With DFT-PBEsol, we obtain for tetragonal Al<sub>2</sub>WZr<sub>2</sub> (P4/mbm) an energy of formation of -0.22 eV per atom. Calculations on rhombohedral WLiNa<sub>2</sub>O<sub>3</sub>Br<sub>3</sub> (R3) with DFT (LDA) (remark: doubtful: it includes the strain energy of another functional's geometry) yield an energy of formation of -2.01 eV per atom. Calculations on NbRu2Al (Fm-3m) with PET-OMAD-S (machine-learned potential) yield an energy of formation of -0.64 eV per atom. Calculations on monoclinic Y<sub>4</sub>PSe<sub>2</sub>O (P2/m) with DFT-r2SCAN yield an energy of formation of -2.20 eV per atom.